When a 2D sheet of rhombohedral WSTe [No. 160] (1 ML) is calculated with rVV10 (remark: doubtful), the EA is 4.62 eV.
When the (010) surface of SnGe4C [Cm] (3.8 Å film) is calculated with LDA, the EA is 4.15 eV.
We ran SCAN on orthorhombic SrHN(110) surface [No. 63] (film thickness 12.0 Å) and found that its EA is 1.49 eV.
When the (010) surface of BaSI [C2/m] (12.7 Å film) is calculated with SOGGA, the EA is 2.88 eV.